r2SCAN gives the (0001) facet of trigonal GaZr2CS2 (P-3m1) a vacuum work function of 4.27 eV.
r2SCAN gives the (1 1 0) facet of tetragonal ThPt12 (I4/mmm) a vacuum work function of 5.77 eV.
r2SCAN predicts that the (001) surface of Mn2Pd5I (P-4m2) has a vacuum work function of 4.62 eV.
r2SCAN+rVV10 gives the (1 0 0) facet of cubic RhBi3 (Im-3) a vacuum work function of 4.39 eV.
r2SCAN gives the (1 0 0) facet of tetragonal CaIr2SiAs (P4/nmm) a vacuum work function of 4.09 eV.
r2SCAN predicts that the (1 1 2) facet of tetragonal La4Ru (I4_1/amd) has a vacuum work function of 2.48 eV.
LDA predicts that the (1 1 3) facet of tetragonal Ti2Ni4Pd5Al (P4/mmm) (no spin) has a vacuum work function of 5.20 eV.
r2SCAN predicts that the (010) surface of SrPdIn2 (Cmcm) has a vacuum work function of 2.62 eV.
r2SCAN+rVV10 predicts that the (01-12) facet of trigonal GeTe2 (P-3m1) has a vacuum work function of 5.18 eV.
r2SCAN gives the (1 1 0) facet of orthorhombic SrCu2Si (Cmcm) a vacuum work function of 2.75 eV.
r2SCAN gives the (1 0 2) facet of tetragonal Fe6CoPd (P4/mmm) a vacuum work function of 4.20 eV.
r2SCAN gives the (11-23) surface of Tm2Rh3Ge (R-3m) a vacuum work function of 3.91 eV.
r2SCAN gives the (0001) facet of 2H-NaTaS2 a vacuum work function of 2.19 eV.
r2SCAN gives the (1 1 2) facet of tetragonal TiCuGe (I4/mmm) a vacuum work function of 4.67 eV.
r2SCAN+rVV10 predicts that the (0001) facet of trigonal Ra2Pt (P-3m1) has a vacuum work function of 2.50 eV.
r2SCAN predicts that the (110) surface of rutile VO2 (P42/mnm) has a vacuum work function of 5.77 eV. Experiment gives VO2 (P21/c) a work function of 4.81 eV.